r²SCAN run on the C40 VSi2(0001) / 7 atomic planes of N-terminated rock-salt TiN(111) / C40 VSi2(0001) junction, listed from the bottom up, matched at 3:7:3 surface cells, strained by up to 0.6%, each crystal's close-packed rows turned from the last one's by 18° then 18° (remark: this method missed its lab check; an idealized interface; a lower structure may exist) finished: work of adhesion at the bottom VSi₂/TiN interface = 2.57 J m-2